First-principles data

AlSc [Pm-3m, #221], rhenium diffusion via vacancies, initial configuration Re on Sc site plus V(Sc), ground-state pair has Re shifted to the Al site / RPBE on r²SCAN geometries (remark: not checked against measurements; activation energies built on it missed their lab check) / Em (3D): 1.91 eV / highest transition-state energy among the impurity hops, referenced to the ground-state impurity–vacancy complex: 1.92 eV
amorphous In-Zn oxide (In:Zn = 5:1), O atom (neighbours In at 2.08 Å (which has 4 O), In at 2.22 Å (6 O), In at 2.35 Å (6 O), In at 2.35 Å (6 O); 3.2 Å from the defect) at an O vacancy holding one H (charge 0; as H on metal; the missing O was bonded to 3 In; nearest metals In at 2.1 Å, In at 2.1 Å, In at 2.2 Å, In at 3.1 Å and Zn at 3.5 Å) / r2SCAN (remark: not checked against measurements; a learned potential made the glass; the structure isn't a minimum in HSE06; it may ionize in a larger cell; this form is never the stable one in HSE06) / ¹⁷O a_iso: -42.7 MHz / ¹⁷O hyperfine principal value (smallest in magnitude): -30.8 MHz / intermediate-magnitude principal value of the ¹⁷O hyperfine tensor: -31.1 MHz / ¹⁷O hyperfine coupling Azz (largest-magnitude principal value): -66.1 MHz
N replacing one Ge atom near the interface of the GeO2/Ge(001) stack after H addition, 4.0 angstroms inside the germanium from interface 1 / r2SCAN (remark: one site in one model; not checked against measurements) / dissociation energy for release of a free H atom, defect charge q = 0 in both initial and final states: 3.17 eV / dissociation energy for release of a free H atom, defect charge q = -1 in both initial and final states: 2.70 eV / binding energy Eb with respect to a free H atom (EF at the Ge VBM, Eb > 0 if bound): 3.03 eV / dissociation energy to release a free H atom with the Fermi level at midgap of Ge (positive if bound): 2.90 eV / binding energy Eb with respect to a free H atom (EF at the Ge CBM, Eb > 0 if bound): 2.77 eV
monoclinic (P21/c) ZrO2 with Er on 6.25% of the cation sites and compensating vacancies on 1.56% of the O sites, clamped to the polar phase's (001) plane at +2% biaxial strain, in its own lowest orientation, one quasi-random Zr30Er2O63 cell / r²SCAN+rVV10 (remark: not checked against measurements) / energy relative to the polar o-phase (Pca2_1) film: -58.1 meV per formula unit